Calculated properties

r²SCAN predicts that orthorhombic NiMnY (space group Imma) has a volume that the moments add of 11.38 % and a magnetic deformation of 6.80 %.

r²SCAN predicts that cubic strontium cobaltate has a volume that the moments add of 2.93 % and a magnetic deformation of 0.56 %.

r²SCAN predicts that monoclinic FeHf2Si2 (space group C2/m) has a volume that the moments add of 1.31 % and a magnetic deformation of 0.33 %.

r²SCAN gives BaRhO3 (space group Pm-3m) a volume that the moments add of 1.21 % and a magnetic deformation of 0.23 %.

r²SCAN predicts that TiCr2H6 (space group Immm) has a volume that the moments add of 11.75 % and a magnetic deformation of 2.46 %.

r²SCAN predicts that orthorhombic FeZrP (space group Pnma) has a volume that the moments add of 5.43 % and a magnetic deformation of 3.13 %.

r²SCAN gives tetragonal MnBaLiAs2 (space group I-4m2) a volume that the moments add of 8.57 % and a magnetic deformation of 2.20 %.